Simulation summary

Crystal  Space group  System  Functional  Remark  Result
CMo2  #60  O trapped at a vacancy of C, O next to 6 Mo, including the vacancy's formation, O taken from H2O with release of H2, removed C referred to the pure element  r²SCAN+rVV10 on rescaled r²SCAN geometries  not checked against measurements  energy of solution ΔE_sol (ZPE not included) 1.60 eV; energy of solution corrected for zero-point vibrations using r2SCAN frequencies 1.37 eV
BaZrO3 in the perovskite structure with 1 In and 1 F substituting for Zr and O, respectively, per 8 f.u.  -  lowest arrangement found, stress-free, space group Pm, pseudocubic axes a ≤ b ≤ c  DFT (LDA)  the same calculation in PBEsol on the r2SCAN+rVV10 structure missed its lab check  electronic dielectric constant along a 4.77; high-frequency relative permittivity ε∞ in the b direction 4.70; optical dielectric constant along the c axis 4.84
gaseous Fe(cod)  -  name: (1,5-cyclooctadiene)iron  ωB97M-V//ωB97X-D3(BJ)  not checked against measurements; spin-contaminated; a ground state's spin is unsure; more diffuse functions might bind the anion more  adiabatic electron affinity EA_ad 0.08 eV
bare monoclinic-phase HfO2 (001) substrate  -  surface Hf atom (bonded to 4 O, and to 2 O of the adsorbate; 0.8 Å below the adsorbate-free surface's top heavy atom) beside intact adsorbed Mo(CO)6, coverage 0.95 per nm²  PBEsol ΔSCF on r²SCAN+rVV10 geometries  its lab check passed, but had no case like this; the surface is metastable, as it has a lower form; its calibration, in a metal, may not carry over; a bond of the surface opens; less sure, as electrons probably drifted into a level that the hole pulls down; less sure for a transition metal in a compound  Hf 4f7/2 core ionization energy (relative to the vacuum level of the surface with no adsorbate, calibrated using one experimental peak) 21.92 eV
metal-ferroelectric-metal stack of (001)-oriented P4mm BaTiO3 and Pt(001) electrodes at zero bias  -  17 cation planes thick, ending in TiO2, fcc Pt strained to fit the film, abrupt single-domain model, with Hf in place of all the outermost cations at its top interface, polarized toward the top interface  LDA on r²SCAN+rVV10 geometries  not checked against measurements; a band edge may be pinned at the Fermi level  electric field across the film thickness (negative when opposing the polarisation) 0.4 MV/cm
hydroxylated α-Al2O3(0001), with 15.3 bridging OH per nm²  -  reaction O-H* + ZnMe2 → O-ZnMe* + CH4 (first ligand exchange), 1.37 nm² cell  transition-state theory on HSE06-D3(BJ)//r²SCAN+rVV10  r2SCAN+rVV10 missed its lab check on barriers  log_10 r for barrier crossing from the gas phase (r in s⁻¹ per unoccupied site, p = 1 Torr, T = 100 °C) 1.9; log_10 r for barrier crossing from the gas phase (r in s⁻¹ per unoccupied site, p = 1 Torr, T = 200 °C) 1.8; log_10 r for barrier crossing from the gas phase (r in s⁻¹ per unoccupied site, p = 1 Torr, T = 300 °C) 1.8; log_10 r for barrier crossing from the gas phase (r in s⁻¹ per unoccupied site, p = 1 Torr, T = 400 °C) 1.8; log10 of the rate constant (s⁻¹) for reaction from the adsorbed state at 100 °C 3.4; log10 of the rate constant (s⁻¹) for reaction from the adsorbed state at 200 °C 5.4
third transition state for neutral hydrolysis of the Ge-Si bond of Ge(SiH3)(OH)2-SiH3, a cluster model of SiGe, in pure water  -  4 further explicit waters, in pure water, associative path; at this point: H transfer  B3LYP-D4/C-PCM  -  Ge–Si distance to the leaving group 4.252 Å; imaginary frequency (absolute value) 1057 cm-1
2H-MoTe2  #194  N interstitial defect  r²SCAN+rVV10 with HSE06 band edges  a lower state may be missing  highest thermodynamically stable charge state 1 e; minimum stable charge q_min -1 e
α-quartz GeO2  #152  Ru interstitial defect, in the lowest form on its migration path  DFT-HSE06  the supercell may bias an open shell's anisotropy; not checked against measurements  lowest principal elastic dipole moment at charge +1 and EF = Ev (positive sign: defect expands the lattice) -1.4 eV; median eigenvalue of Pij for q = +1 and EF = Ev (positive = lattice expansion) 2.1 eV; largest elastic dipole eigenvalue at charge +1, Fermi energy at the valence-band maximum (positive if the lattice expands) 5.7 eV
amorphous In-Ga-Zn-O (In:Ga:Zn = 3:1:2)  -  O atom (neighbours Zn at 2.02 Å (which has 5 O), In at 2.11 Å (5 O), In at 2.19 Å (5 O), In at 2.21 Å (5 O); 2.55 Å from the defect) at an O vacancy holding two H (charge 0; as two H on metals; the missing O was bonded to 4 In; nearest metals In at 2.1 Å, In at 2.2 Å, In at 2.5 Å, In at 2.5 Å and Ga at 3.6 Å)  DFT-r2SCAN  not checked against measurements; a learned potential made the glass; with the core hole its sign may differ  initial-state O 1s core-level shift (CLS) from the mean O binding energy in the defect-free film 0.29 eV; initial-state O 1s core-level binding energy shift relative to the same atom in the defect-free structure 0.54 eV
rutile TiO2 with 1 Ti replaced by In and 1 interstitial lithium in a supercell of 16 formula units  -  lowest arrangement found, stress-free, space group P1, the ideal rutile cell's axes a ≤ b  DFT (LDA)  not checked against measurements; the rutile cell can't hold a distortion that may lower it; undoped rutile TiO2 comes out much too soft; includes local shifts around the defects  mean polar off-centring of titanium along the a axis 0.011 Å; mean Ti polar displacement ⟨ub⟩ 0.020 Å; polar displacement parallel to c averaged over titanium sites 0.013 Å; P_ion (formal charges) 4.3 μC cm⁻²
a shorted capacitor of tetragonal (P4mm) PbZr0.5Ti0.5O3 (001) between Pd(001) electrodes  -  17 cation planes thick, ending in (Zr,Ti)O2, ordered alloy, fcc Pd strained to fit the film, abrupt single-domain model  spin-polarized r²SCAN+rVV10 on geometries relaxed without spin  the same calculation in r2SCAN+rVV10 missed its lab check; sensitive to spin; includes any change in the interface's bonding  switching-induced shift of the electron injection barrier (P away from minus toward the electrode) 1.30 eV
AsIn  #216  in shear on (111) along [-1-12], other stresses relaxed  DFT-r2SCAN  -  d(In–As) of the most stretched bond at shear strain γ = 17.5% 2.682 Å; d(In–As) of the most stretched bond at shear strain γ = 21% 2.702 Å; d(In–As) of the most stretched bond at shear strain γ = 24.5% 2.727 Å; d(In–As) of the most stretched bond at shear strain γ = 28% 2.755 Å; d(In–As) of the most stretched bond at shear strain γ = 31.5% 2.789 Å; d(In–As) of the most stretched bond at shear strain γ = 35% 2.829 Å
gas-phase proton-transfer reaction SiCl(CH3)3 + CH3CH2OH → Si(CH3)3(OCH2CH3) + HCl  -  -  PBE0-D3(BJ)//ωB97X-D3(BJ)  the same calculation in ωB97M-V missed its lab check on activation energies  activation enthalpy ΔH‡ at 298 K for the singlet pathway from isolated reactants 89.1 kJ mol⁻¹
wurtzite AlN with Zn on 16.7% of the cation sites and Zr on 16.7% of the cation sites  -  (0001) film at +3% biaxial strain, one quasi-random Al32Zn8Zr8N48 cell, uniform polarization reversal through the layered hexagonal structure  DFT (LDA)  not checked against measurements  energy barrier for polarization reversal 120.9 meV per formula unit; energy difference between the reversed and initial states at fixed dopant positions -6.7 meV per formula unit; ½ΔP on switching, c-axis component 99.7 μC cm⁻²
wurtzite GaN  -  complex of Mn on the Ga site and Ca on the Ga site, charge -1, spin 2, about Cs symmetry, nucleus: Ga with 4 N at 1.91 to 1.97 Å, 3.22 Å from the atom with the most spin, mean of 2 alike  DD-PBE0 on HSE06 geometries  -  integrated spin magnetization in the atom's Voronoi volume 0.014 electrons
clean (10-10) surface of AlN  -  Al atom (in C4H10AlO; bonded to O and C, and to 2 N of the surface) of reacted AlMe2(OiPr) (split into C4H10AlO (on Al and N) and CH3 (on Al)), coverage 0.59 per nm²  r²SCAN ΔSCF on r²SCAN+rVV10 geometries  not checked against measurements; other products may be lower  Al 2p3/2 BE shift from Al coordinated to O and 2 C in dimethylaluminum isopropoxide (DMAI) vapor -0.50 eV; initial-state part of the Al 2p3/2 shift (relative to Al bonded to O and 2 C in gaseous AlMe2(OiPr)) 1.02 eV; final-state part of the Al 2p3/2 core-level shift relative to Al bonded to O and 2 C in gas-phase AlMe2(OiPr) -1.52 eV
free-standing Hf0.5Zr0.5O2 slab (parent phase: tetragonal P42/nmc, orientation: (110), cation layers: 6)  -  indexed on a 3.6 × 3.6 × 5.2 Å cell, Hf and Zr in alternate planes, with 1 H2O taken up on each face per 26 Å² cell  one-shot HSE06 on r²SCAN+rVV10 orbitals and geometries  the same calculation in r2SCAN+rVV10 missed its lab check; the bare film is only metastable; it may have no barrier to the lower form; only metastable  average adsorption energy E_ads per H2O molecule, referenced to the clean slab (negative if favourable) -1.735 eV
clean Si(100)-p(2×2) surface with asymmetric dimers  -  C atom (in C5H5; bonded to H and 2 C; C-C 1.42 Å) of the adsorbed product of the step MgCp2 → Mg(C5H5)* + C5H5*, coverage 0.85 per nm²  HSE06 ΔSCF on r²SCAN+rVV10 geometries  not checked against measurements; the product may have lower forms; less sure, as electrons probably drifted into a level that the hole pulls down  C 1s XPS chemical shift vs. C bonded to H, 2 C and Mg in gaseous Cp2Mg -0.42 eV
TaN  P-62m  W on Ta's site, the lowest of the inequivalent sites  optB86b-vdW on r²SCAN geometries  not checked against measurements; may not be converged with the cell's size  defect formation energy of dissolved W, chemical potentials fixed by bulk W and bulk Ta 1.83 eV
Ta_Mg-doped MgZnO2 (Pmc21) at 6.25% site fraction, 1.3×10²¹ Ta/cm³  -  ordered alloy, periodic array of neutral dopants, at the undoped r2SCAN lattice, site symmetry 1, no spin-orbit coupling  HSE06 on r²SCAN geometries  this method missed its lab check; another form is close in energy, and other methods may prefer it  Fermi level with the valence band maximum set to zero 4.949 eV; shift of the absorption edge to higher energy 1.120 eV; m*e,opt 0.593 m_e; bare plasma energy 1.75 eV
non-crystalline In-Zn oxide of metal composition In:Zn = 1:2  -  In atom (bonded to 6 O at 2.14 to 2.24 Å), defect-free, quenched sample 5  DFT-r2SCAN  such values missed their lab check, which had only other elements; a learned potential made the glass  nuclear quadrupole interaction constant C_Q(¹¹⁵In) -138 MHz; quadrupole asymmetry parameter η 0.77
Cu(110) (clean surface)  -  ordered monolayer of the thiol C12H26S (R-SH → RS* + ½ H2, R = dodecyl), 3.72 molecules per nm², 1 per cell  optB88-vdW on rev-vdW-DF2 geometries  not checked against measurements; without the metal adatoms that real thiolates bind; a thicker slab binds a little more weakly  energy of reaction per attached molecule starting from the unfunctionalised substrate and the gas (negative if downhill) -2.69 eV
antipolar Hf0.5Zr0.5O2 (orthorhombic, Pbca, No. 61) with site occupancies of 6.25% La (cation) and 3.12% H (anion)  -  stress-free, one quasi-random Hf15Zr15La2O62H2 cell  HSE06 on r²SCAN+rVV10 geometries  not checked against measurements  top of the occupied states relative to that of the polar Pca2_1 phase, anion-aligned -0.03 eV; CBM position referenced to the CBM of the polar Pca21 phase, using anion alignment -0.17 eV